First-principles data

| Compound | Space group | System | Functional | Remark | Isotropic component of the ¹⁷⁷Hf hyperfine tensor [MHz] | ¹⁷⁷Hf anisotropic hyperfine parameter b (A∥ = a + 2b) [MHz] |
|---|---|---|---|---|---|---|
| monoclinic HfO2 | P21/c | Sc on Hf's site next to Sc on Hf's site, charge -1, spin 1/2, about C1 symmetry, nucleus: Hf with 7 O at 2.04 to 2.23 Å, 2.21 Å from the atom with the most spin | DFT-HSE06 | this charge is never the stable one; the isotropic part lacks core polarization | -16.3 | -0.71 |
| HfZrO4 | Pc | complex of an O monovacancy and La replacing Hf, polar orthorhombic phase, Hf and Zr in alternate (001) planes, charge +2, spin 1/2, on the O site with 2 Hf and 1 Zr at a mean 2.11 Å, about C1 symmetry, nucleus: Hf with 7 O at 2.01 to 2.24 Å, 2.2 Å from the atom with the most spin | r2SCAN on HSE06 geometries | the defect's images may have set the spin's place; the isotropic part lacks core polarization | -20.9 | -0.70 |